formula & symmetry & method & result \\
\hline
rhombohedral Cs$_2$ScPu$_3$O$_{12}$ (cesium scandium plutonium oxide) & #166 & r2SCAN & conduction-band effective mass 6.60 m₀ \\
orthorhombic HoPtGe (holmium platinum germanide) & #62 & r2SCAN & ρ × λ (worst axis) 26.4 ×10⁻¹⁶ Ω m² \\
monoclinic LaTi(PO$_4$)$_2$ & #5 & r2SCAN+U & ratio of bulk modulus to shear modulus 1.84; longitudinal sound velocity 6.10 km/s; sound velocity v$_T$ (shear mode) 3.42 km/s; mean sound speed 3.81 km/s; Debye temperature 484 K; lower limit of lattice thermal conductivity 1.3 W/(m K) \\
tetragonal Tl$_2$AgMnCl$_6$ (thallium silver manganese chloride) & #87 & r2SCAN+U+rVV10 & avg. Bader charge (Tl) 0.80 e; avg. Bader charge (Ag) 0.78 e; avg. Bader charge (Mn) 1.53 e; avg. Bader charge (Cl) -0.65 e \\
BaCaZr2O6 & P4/mmm & r2SCAN+SOC & r²SCAN energy gap with spin-orbit interaction 3.78 eV \\
tetragonal intermetallic SrTiPt & #129 & r2SCAN & computed E$_g$ (with SOC) 0.00 eV \\
monoclinic NaBa$_2$AcTe$_4$ (sodium barium actinium telluride) & #10 & r2SCAN+rVV10 & cell volume per atom 39.8 Å^3/atom \\
orthorhombic intermetallic Ni$_2$IrPt$_3$ & #65 & r2SCAN & saturation magnetisation μ_0M_s 0.38 T; P(E$_F$) -20 % \\
Fr2PdC2 & P-3m1 & r2SCAN & avg. Bader charge (Fr) 0.76 e; avg. Bader charge (Pd) -0.26 e; avg. Bader charge (C) -0.63 e \\
Sc2Ni3Al5 & Cmc21 & r2SCAN & electronic density of states at the Fermi level N(E$_F$) 0.45 per eV per atom \\
monoclinic Sr$_2$Pd$_6$Sb (strontium palladium antimonide) & #12 & r2SCAN & E$_f$ -0.61 eV atom⁻¹ \\
tetragonal MnFeSi$_4$ (manganese iron silicide) & #123 & r2SCAN & small-sphere absorption in water over the 400–700 nm range 7.7 μm²/μm³; small-sphere absorption in water over the 700–1350 nm range 4.2 μm²/μm³ \\